First-principles data

Q: What does DFT-PBEsol give for Pt3Ir in #187?
A: The density of states within about 0.2 eV of the Fermi level is 1.749 states/eV per atom, the mean Fermi velocity is 3.139 10⁵ m/s, the Drude plasma energy (mean over directions) is 6.798 eV, the Drude plasma energy (in the basal plane) is 7.075 eV, the Drude plasma energy (along c) is 6.206 eV and the resistivity times mean free path, ρλ (mean over directions) is 4.886 10⁻¹⁶ Ω m².

Task: estimate the DFT-r2SCAN result for Ti2CAl MAX phase in #194.
Answer: energy of formation -0.8 eV/atom

Task: estimate the GW (G0W0 from PBE) result for beta-cristobalite SiO2 in #122.
Answer: theoretical band gap 8.9 eV
As measured, SiO2 (phase not stated) has a band gap of 9.0 eV (indirect).

Task: estimate the DFT-r2SCAN result for AuAg2In in #164.
Answer: density of states within about 0.2 eV of the Fermi level 0.283 states/eV per atom and mean Fermi velocity 11.05 10⁵ m/s